First-principles data

Calculations on tris(cyclopentadienyl)lanthanum adsorbed on a full inhibitor layer of butanethiol (bound by BuSH + OH* → C4H9S* + H2O; 3.3 per nm²) on non-crystalline HfO2 with 6.7 surface OH groups per square nanometer (in-plane cell area 1.19 nm², pressure of the gas 10 Pa) with transition-state theory on ωB97M-V//r²SCAN+rVV10 (remark: not checked against measurements; one patch of a glass that a learned potential made; with estimated vibrations) yield a log₁₀ of the equilibrium fractional surface coverage of the undissociated molecule at 250 °C, reactions excluded of -0.8. With transition-state theory on optB88-vdW//r²SCAN+rVV10, we obtain for bis(ethylcyclopentadienyl)ruthenium adsorbed on a full inhibitor layer of (dimethylamino)dimethyl(octyl)silane (bound by SiMe2(nOct)(NMe2) → SiC12H28N* + ½ H2; 1.1 per nm²) on bare TiN(100) surface (in-plane cell area 1.78 nm², pressure of the gas 10 Pa) (remark: not checked against measurements; its electronic state is in doubt; with estimated vibrations) a log₁₀ of the equilibrium fractional surface coverage of the undissociated molecule at 250 °C, reactions excluded of -7.3. With transition-state theory on optB88-vdW//r²SCAN+rVV10, we obtain for aniline adsorbed on H/Ge(100)-(2×1) at one H per dimer atom (in-plane cell area 1.28 nm², pressure of the gas 10 Pa) (remark: not checked against measurements) a log₁₀ of the equilibrium fractional surface coverage of the undissociated molecule at 250 °C, reactions excluded of -8.1. Calculations on MoO2Cl2 adsorbed on a full inhibitor layer of (dimethylamino)trimethylsilane (bound by SiMe3(NMe2) → SiC3H9* + C2H6N*; 1.1 per nm²), less one molecule per cell, on (2×1)-O/Mo(110) with 1/2 ML of O at 3-fold sites (in-plane cell area 1.82 nm², pressure of the gas 10 Pa) with transition-state theory on rev-vdW-DF2//r²SCAN+rVV10 (remark: not checked against measurements; with estimated vibrations) yield a log₁₀ of the equilibrium fractional surface coverage of the undissociated molecule at 400 °C, reactions excluded of 0.0. Calculations on Co(CO)3(NO) adsorbed on bare Co(0001) (0.84 nm² cell, gas at 10 Pa) with transition-state theory on optB88-vdW//r²SCAN+rVV10 (remark: not checked against measurements) yield a log₁₀ of the equilibrium fractional surface coverage of the undissociated molecule at 250 °C, reactions excluded of 0.0. Calculations on H2O adsorbed on a full inhibitor layer of butanethiol (bound by BuSH → C4H9S* + ½ H2; 6.1 per nm²) on bare W(110) (1.48 nm² cell, gas at 10 Pa) with transition-state theory on optB88-vdW//r²SCAN+rVV10 (remark: r2SCAN+rVV10 missed its lab check on layers' densities and losses; includes a rearrangement of the surface) yield a log₁₀ of the equilibrium fractional surface coverage of the undissociated molecule at 250 °C, reactions excluded of -12.2. Calculations on Co(CO)3(NO) adsorbed on a full inhibitor layer of (dimethylamino)trimethylsilane (bound by SiMe3(NMe2) + H* → SiC3H9* + C2H7N; 2.8 per nm²), less one molecule per cell, on amorphous SiO2 with 4.1 OH per nm² (1.45 nm² cell, gas at 10 Pa) with transition-state theory on HSE06-D3(BJ)//r²SCAN+rVV10 (remark: not checked against measurements; its electronic state is in doubt; one patch of a glass that a learned potential made; the slab has a lower form; with estimated vibrations) yield a log₁₀ of the equilibrium fractional surface coverage of the undissociated molecule at 250 °C, reactions excluded of -8.3. Calculations on H2 adsorbed on amorphous Al2O3 with 7.2 OH per nm², carrying the product of O-H* + RuCpEt(CO)2 → O-RuEt(CO)2* + CpH (1.11 nm² cell, gas at 10 Pa) with transition-state theory on rev-vdW-DF2//r²SCAN+rVV10 (remark: not checked against measurements; one patch of a glass that a learned potential made; the precursor's own reaction is doubtful; the slab has a lower form) yield a log₁₀ of the equilibrium fractional surface coverage of the undissociated molecule at 250 °C, reactions excluded of -7.5.